Relaxed structures from a DFT study of cleavage through a sheet of interstitial H in the (111) plane of Rh (Fm-3m); 5.33 H per nm² or 1 per 3 primitive cells of the plane, neutral cell, cut between atomic planes 2.19 Å apart

They can include metastable forms, forms that only their symmetry keeps from distorting, and reference structures, such as a clean host or a free molecule. Many lattices were held, and may come from another functional. Learned potentials proposed many of the starting structures, and made any amorphous part.

A slab (21 Rh atoms), relaxed in r2SCAN with the first 3 atoms held:
21
Lattice="4.0307 -2.3271 0 4.0307 2.3271 0 0 0 25.7" pbc="T T F"
Rh 2.687 -1.551 12.832
Rh 1.344 0.776 12.832
Rh 4.031 0.776 12.832
Rh 2.687 -1.551 6.306
Rh 1.344 0.776 6.306
Rh 4.031 0.776 6.306
Rh 1.344 -0.776 8.455
Rh 4.031 -0.776 8.455
Rh 2.687 1.551 8.455
Rh 0 0 10.626
Rh 2.687 0 10.626
Rh 5.374 0 10.626
Rh 1.344 -0.776 15.039
Rh 4.031 -0.776 15.039
Rh 2.687 1.551 15.039
Rh 0 0 17.209
Rh 2.687 0 17.209
Rh 5.374 0 17.209
Rh 2.687 -1.551 19.358
Rh 1.344 0.776 19.358
Rh 4.031 0.776 19.358

A slab (21 Rh atoms, net moment 1.5 μB), relaxed in r2SCAN with the first 3 atoms held:
21
Lattice="4.0307 -2.3271 0 4.0307 2.3271 0 0 0 25.7" pbc="T T F"
Rh 2.688 -1.55 12.832
Rh 5.376 -1.55 12.832
Rh 4.032 0.777 12.832
Rh 2.675 -1.542 6.305
Rh 5.362 -1.542 6.305
Rh 4.018 0.785 6.305
Rh 1.333 -0.767 8.456
Rh 4.02 -0.767 8.456
Rh 6.707 -0.767 8.456
Rh 4.025 -2.321 10.628
Rh 2.681 0.006 10.628
Rh 5.368 0.006 10.628
Rh 1.352 -0.779 15.037
Rh 4.039 -0.779 15.037
Rh 2.696 1.549 15.037
Rh 0.013 -0.005 17.209
Rh 2.7 -0.005 17.209
Rh 5.387 -0.005 17.209
Rh 2.702 -1.558 19.359
Rh 1.359 0.769 19.359
Rh 4.046 0.769 19.359

A slab (1 H and 21 Rh atoms, net moment 1.6 μB), relaxed in r2SCAN with the first 3 atoms held:
22
Lattice="4.0307 -2.3271 0 4.0307 2.3271 0 0 0 25.7" pbc="T T F"
Rh 2.687 -1.551 12.832
Rh 1.344 0.776 12.832
Rh 4.031 0.776 12.832
Rh 2.687 -1.551 6.297
Rh 1.345 0.776 6.297
Rh 4.031 0.775 6.297
Rh 1.344 -0.776 8.448
Rh 4.031 -0.776 8.448
Rh 2.688 1.552 8.448
Rh 0 0 10.624
Rh 2.687 0 10.626
Rh 5.375 0 10.626
Rh 1.343 -0.775 15.036
Rh 4.031 -0.777 15.036
Rh 2.688 1.552 15.036
Rh 0 0 17.215
Rh 2.687 0 17.206
Rh 5.375 0 17.206
Rh 2.668 -1.54 19.387
Rh 1.364 0.787 19.387
Rh 4.031 0.753 19.387
H 0 0 20.327

A slab (1 H and 21 Rh atoms, net moment 1.9 μB), relaxed in r2SCAN with the first 3 atoms held:
22
Lattice="4.0307 -2.3271 0 4.0307 2.3271 0 0 0 25.7" pbc="T T F"
Rh 2.687 -1.551 12.832
Rh 1.344 0.776 12.832
Rh 4.031 0.776 12.832
Rh 2.687 -1.549 6.3
Rh 1.342 0.775 6.3
Rh 4.032 0.775 6.3
Rh 2.687 1.552 8.446
Rh 1.344 -0.775 8.453
Rh 4.031 -0.775 8.453
Rh 0 0.001 10.627
Rh 2.687 0 10.627
Rh 5.374 0.001 10.627
Rh 1.344 -0.775 15.039
Rh 4.031 -0.775 15.039
Rh 2.687 1.552 15.018
Rh 2.687 0.004 17.209
Rh 5.377 -0.001 17.209
Rh 4.028 2.326 17.209
Rh 2.687 -1.528 19.379
Rh 1.324 0.765 19.379
Rh 4.051 0.765 19.379
H 2.687 1.552 20.331

A periodic cell of the crystal with a sheet of the guest (1 H and 21 Rh atoms), relaxed in r2SCAN with its height free:
22
Lattice="4.0307 -2.3271 0 4.0307 2.3271 0 -1.3436 0.7757 15.4691" pbc="T T T"
Rh 1.35 0.76 1.142
Rh 6.725 0.761 1.142
Rh 4.038 0.76 1.247
Rh 4.037 -0.802 3.362
Rh 2.684 1.542 3.363
Rh 5.39 1.542 3.362
Rh 2.696 -0.016 5.558
Rh 5.38 -0.015 5.557
Rh 4.039 2.31 5.558
Rh 1.35 0.759 7.748
Rh 6.726 0.761 7.748
Rh 4.039 0.759 7.756
Rh 4.038 -0.792 9.945
Rh 2.694 1.536 9.946
Rh 5.382 1.535 9.945
Rh 2.696 -0.014 12.132
Rh 5.386 -0.018 12.133
Rh 4.037 2.309 12.132
Rh 2.695 -1.495 14.341
Rh 1.288 0.723 14.341
Rh 4.104 0.722 14.342
H 2.698 1.534 14.987

A periodic cell of the crystal with a sheet of the guest (Rh21H), relaxed in r2SCAN with its height free:
{"group": "C2/m", "cell": {"a": 4.654, "b": 8.061, "c": 15.506, "beta": 95.74}, "sites": [["H", "2d", 0, 0.5, 0.5], ["Rh", "2a", 0, 0, 0], ["Rh", "4g", 0, 0.3333, 0], ["Rh", "4i", 0.072, 0.5, 0.7161], ["Rh", "4i", 0.1376, 0, 0.4265], ["Rh", "4i", 0.2142, 0.5, 0.1422], ["Rh", "8j", 0.0716, 0.1667, 0.7156], ["Rh", "8j", 0.1447, 0.331, 0.4265], ["Rh", "8j", 0.2139, 0.1667, 0.1422]]}
